[DFT-PBE] Li2GeTeO6 (R3), neutral Te-on-Li antisite (3-fold site), 40-atom cell, from the pure elements (remark: doubtful): ΔEf = 5.85 eV
[LAK] trigonal Si4Ge3Sn (P3m1), neutral V_Si center (next to 3 Ge and 1 Si), 32-atom supercell, referenced to the pure elements (remark: doubtful: it includes the strain energy of another functional's geometry): ΔEf = 2.86 eV
[rev-vdW-DF2] Ga2TeSe (P63mc), neutral Se-on-Te antisite, 32-atom cell, from the pure elements: ΔEf = -0.55 eV
[DFT (r2SCAN)] SrWO4 (C2/c), neutral W vacancy, 24-atom cell, from the pure elements (remark: doubtful): ΔEf = 17.65 eV
[MACE-MPA-0 (machine-learned potential)] rhombohedral GaAl3O6 (R3), neutral V_O center (site 1 of 2), 40-atom supercell, referenced to the pure elements: ΔEf = 6.21 eV
[PET-OMat-S+D3(BJ) (machine-learned potential)] triclinic In5AlPAs5 (P1), neutral P_As center (site 2 of 5), 24-atom supercell, referenced to the pure elements: ΔEf = -0.06 eV
[SCAN] hexagonal hafnium diboride, neutral V_Hf center, 24-atom simulation cell, B-rich chemical potentials (remark: doubtful: it includes the strain energy of another functional's geometry): ΔEf = 2.39 eV
[DFT-PBE] GaAl4PAs4 (R3m), neutral As vacancy (site 2 of 4), 40-atom cell, from the pure elements (remark: doubtful): ΔEf = 3.02 eV
[PET-OMAD-S (machine-learned potential)] tetragonal scandium(III) nitride (ScN) (I4/mmm), neutral V_N center, biaxially strained by -3% in the (001) plane, supercell of 32 atoms, nitrogen-rich: ΔEf = 3.87 eV
[DFT-PBEsol] SnGeSiN4 (Pm), neutral N vacancy (site 4 of 8), 28-atom cell, from the pure elements: ΔEf = 4.94 eV
[DFT-PBE] K3TaNb2O9 (P4mm), neutral O vacancy (site 5 of 6), 30-atom cell, from the pure elements: ΔEf = 6.01 eV
[DFT-PBE] monoclinic Sn2Si3C4Ge (Cm), neutral Ge_Si center (next to 2 C), 30-atom supercell, referenced to the pure elements: ΔEf = 0.80 eV
[DFT (r2SCAN)] InGaZnO4 (Imma), neutral O vacancy (next to 2 Ga, 1 In and 1 Zn), 28-atom cell, from the pure elements: ΔEf = 4.66 eV
[DFT-PBEsol] cubic K2TaNbO6 (Fm-3m), neutral V_Nb center, 40-atom supercell, referenced to the pure elements: ΔEf = 17.58 eV
[DFT (LDA)] cubic Fe4Co3Pd (Im-3m), neutral Co_Pd center, 32-atom supercell, referenced to the pure elements: ΔEf = -0.98 eV
[DFT (r2SCAN)] monoclinic SnSi5 (P21/m), neutral V_Sn center, 24-atom simulation cell, Sn-rich chemical potentials: ΔEf = 3.64 eV